Compound	Space group	Case	Functional	Surface formation energy [J/m2]
orthorhombic Al4GaP4As	Imm2	(100) surface, film thickness 7.8 Å	SevenNet-0 (machine-learned potential)	0.76
monoclinic BiNbZr3	C2/m	(100) surface, film thickness 10.9 Å	DFT (PBEsol)	1.73
tetragonal Ga6Y	P4/nbm	(101) surface, film thickness 11.6 Å	PET-OMAD-S (machine-learned potential)	0.88
tetragonal PtTi2	I4/mmm	(100) surface, film thickness 11.0 Å	PET-MAD-S 1.6 (machine-learned potential)	2.46